DFT results

1. Sc2Rh6P in Fm-3m: DFT-PBEsol bulk modulus 208 GPa
2. Sr3Cu2Ge3 in Pnma: DFT-r2SCAN bulk modulus 51 GPa
3. AgCuCdSiS4 in Pc: DFT-r2SCAN bulk modulus 71 GPa
4. Ba3GeCl2 in Immm: r2SCAN+rVV10 bulk modulus 25 GPa
5. Pm2MgSe4 in Fd-3m: r2SCAN+rVV10 bulk modulus 55 GPa
6. ZnTi4N3 in P63/mmc: DFT-r2SCAN bulk modulus 201 GPa
7. KNd(SO4)2 in C2/m: DFT-r2SCAN bulk modulus 71 GPa
8. Lu4MnS7 in C2/m: DFT-r2SCAN bulk modulus 75 GPa
9. Y3Cu9Al2 in Immm: r2SCAN+rVV10 bulk modulus 110 GPa
10. CaPd2Au4 in I4/mmm: DFT-r2SCAN bulk modulus 125 GPa
11. AgGeSiP3 in Cm: DFT-r2SCAN bulk modulus 86 GPa
12. CaLaIn in P63/mmc: DFT-r2SCAN bulk modulus 40 GPa